{"formula": "SZO", "sg": "Amm2, #38", "case": "under 1.5 GPa", "xc": "r2SCAN", "theoretical minimum direct band gap [eV]": 4.356}
{"formula": "WMoS3Se", "case": "sheet", "xc": "PBEsol", "remark": "doubtful", "electron affinity (EA) [eV]": 4.1}
{"formula": "PtPdSi2", "sg": "Pmc21", "case": "+1.5% uniaxial strain along [010], other dimensions held", "xc": "MACE-MPA-0 (machine-learned potential)", "elastic strain energy [meV/atom]": 2.730, "uniaxial stress σ (positive in tension) [GPa]": 3.790}
{"formula": "BaIn2Te4 (barium indium telluride)", "case": "freestanding sheet", "xc": "r2SCAN", "VBM depth below vacuum [eV]": 6.0}
{"formula": "ordered SnSr0.5Ca0.5Ti2O6", "sg": "I4/mmm, #139", "xc": "PBE+U", "theoretical minimum direct band gap [eV]": 1.840}
{"formula": "CeYCo6B4 (cerium yttrium cobalt boride)", "sg": "P6/mmm, #191", "case": "(0001) biaxial strain, ε = +1.5%", "xc": "PBEsol", "volume per atom [A^3/atom]": 11}
{"formula": "SiCO4", "sg": "C222_1, #20", "case": "ε_[001] = -3.6%, uniaxial", "xc": "MACE-MPA-0 (machine-learned potential)", "elastic strain energy [meV/atom]": 3.790, "uniaxial stress σ (positive in tension) [GPa]": -3.212}
{"formula": "ordered W0.75Mo0.25SeTe", "sg": "Cm, #8", "xc": "PBE+D3(BJ)", "remark": "doubtful", "CBM effective mass [m_0]": 0.48}
{"formula": "In2GeHfO7", "sg": "Cm, #8", "case": "(001) biaxial strain, ε = -3%", "xc": "PBEsol", "theoretical E_gap [eV]": 2.6}
{"formula": "Sr2RuO2S2", "sg": "Imm2", "xc": "r2SCAN", "remark": "doubtful: it includes the strain energy of another functional's geometry", "formation energy per atom [eV/atom]": -1.7}
{"formula": "zincblende beryllia", "xc": "r2SCAN", "remark": "doubtful: it includes the strain energy of another functional's geometry", "energy relative to wurtzite [meV/atom]": 7.84}
{"formula": "Ag2In2AsF", "sg": "P4mm", "case": "at 10 GPa", "xc": "PBE", "density of electronic states g(E) within roughly 0.2 eV on either side of the Fermi level [states/eV per atom]": 0.265}
{"formula": "MgGeCS", "sg": "Pmm2, #25", "xc": "PET-MAD-S 1.6 (machine-learned potential)", "bulk modulus B [GPa]": 91}
{"formula": "Ag-Au-Pt compound AgAu2Pt", "sg": "F-43m, #216", "xc": "PBE", "density of electronic states g(E) within roughly 0.2 eV on either side of the Fermi level [states/eV per atom]": 0.320, "⟨v_F⟩ [10⁵ m/s]": 9.203}
{"formula": "ordered Zn0.25Cd0.75Te", "sg": "P-43m, #215", "xc": "LDA", "formation energy per atom [eV/atom]": -0.4}
{"formula": "Ru-Cu compound Ru5Cu3", "sg": "Im-3m, #229", "xc": "PBEsol", "formation energy per atom [eV/atom]": 0.5}
{"formula": "ordered CdS0.25Se0.25Te0.5", "sg": "P3m1, #156", "case": "P3m1 configuration, 30% heteroatomic pairs", "xc": "LAK", "CBM effective mass [m_0]": 0.12}
{"formula": "EuCo2C2 (europium cobalt carbide)", "sg": "I4/mcm, #140", "xc": "PBE+U", "formation energy per atom [eV/atom]": 0.2}
{"formula": "ordered MgS0.2Te0.8", "sg": "R3m, #160", "xc": "PET-OMat-S (machine-learned potential)", "bulk modulus B [GPa]": 36}
{"formula": "LaTaN2F2", "sg": "Cmc2_1, #36", "xc": "PBE", "volume per atom [A^3/atom]": 15}
{"formula": "Hf4C3N", "sg": "R-3m", "case": "+1.2% biaxial strain in the (11-20) plane", "xc": "PBEsol", "unit-cell parameter a [angstrom]": 3.267, "unit-cell parameter c [angstrom]": 32.06, "ρ [g/cm3]": 12.96, "average nearest-neighbor distance [angstrom]": 2.275, "minimum first-shell distance around C [angstrom]": 2.253, "longest center-to-vertex distance in the C coordination polyhedron [angstrom]": 2.357}
{"formula": "SnGeN2", "sg": "Ima2", "xc": "PBE", "CBM effective mass [m_0]": 0.28}
{"formula": "Cu", "sg": "Fm-3m", "case": "+2.4% uniaxial strain along [111], other dimensions held", "xc": "LDA", "density of electronic states g(E) within roughly 0.2 eV on either side of the Fermi level [states/eV per atom]": 0.290, "⟨v_F⟩ [10⁵ m/s]": 11.14, "elastic strain energy [meV/atom]": 4.919, "uniaxial stress σ (positive in tension) [GPa]": 6.489}
{"formula": "TaMoS4 (tantalum molybdenum sulfide)", "sg": "P-6m2, #187", "case": "(0001) biaxial strain, ε = -3.6%", "xc": "PBE+D3(BJ)", "density of electronic states g(E) within roughly 0.2 eV on either side of the Fermi level [states/eV per atom]": 0.386, "elastic strain energy [meV/atom]": 43.84, "mean in-plane stress σ_∥ (positive = tensile) [GPa]": -11.15}